DFT results

monoclinic Li$_3$Cu$_5$O$_4$ (C2)
functional: r2SCAN
density: 4.475 g/cm³
mean distance to the nearest neighbour: 1.823 Å
lattice constant a: 5.986 Å
lattice constant b: 6.053 Å
lattice constant c: 8.249 Å
β of the conventional cell: 91.91 °

monoclinic ordered Hf$_{0.5}$Zr$_{0.5}$Br$_2$Cl$_2$ (P2)
functional: PBE
computed band gap: 2.93 eV